{"formula": "gas-phase reaction MgMe2 → MgMe + Me", "xc": "PBE0-D3(BJ)", "Mg-C internuclear distance to the outgoing ligand in the undissociated reactant [Å]": 2.087, "Wiberg-Mayer bond order to the leaving group (total)": 0.49, "k_rel (relaxed force constant) of the bond undergoing dissociation [N/m]": 159, "Q_Bader(L), L = leaving ligand, reactant geometry [e]": -0.78, "D_e to unrelaxed fragments [kJ/mol]": 302}